DFT results

zincblende MgTe | PBEsol | magnetic moment 0.00 μB/atom
Cr$_2$Mn$_3$O$_8$ (R$\bar{3}$m) | r2SCAN | magnetic moment 1.31 μB/atom
VCrLiF$_6$ (P4$_2$nm) | r2SCAN+U | magnetic moment 0.67 μB/atom
LiRbSe (P4/nmm) | r2SCAN | magnetic moment 0.00 μB/atom